DFT results

formula & system & method & remark & axial ⁶³Cu hyperfine coupling b (A∥ = a + 2b) [MHz] \\
\hline
monoclinic HfO$_{2}$ & complex formed by an interstitial Cu atom and Sn incorporated on the Hf sublattice, charge +2, spin 1/2, about C1 symmetry, nucleus: Cu with 4 O at 1.90 to 1.93 Å, 1 Sn at 2.53 Å and 1 Hf at 2.56 Å, part of the defect and with the most spin & HSE & transition-metal guests' couplings missed their lab check; the orbital term is left out, and may be large & -261 \\